* TiSi2O6 [C2]: HSEsol calculated direct band gap 6.111 eV
* CdZnCl4 [C2/m, monoclinic], -1.2% biaxial strain in the (100) plane: optB88-vdW calculated direct band gap 3.984 eV
* ScAlN2 [P4/mmm, tetragonal], -2% biaxial strain in the (001) plane: r²SCAN0 calculated direct band gap 2.829 eV
* TaNbO5 [P2_1/m, monoclinic]: SCAN calculated direct band gap 3.185 eV
* Ge3SiO8 [C2/m, monoclinic], -2.4% uniaxial strain along [100]: PBEsol+D3 calculated direct band gap 2.032 eV
* molybdenum trioxide, two-dimensional crystal: r²SCAN calculated direct band gap 3.120 eV
* RuGa3 [P42/mnm]: vdW-DF-cx calculated direct band gap 0.709 eV
* Al2AsSb [P3m1, trigonal], -3% biaxial strain in the (0001) plane: GGA-PBEsol calculated direct band gap 0.487 eV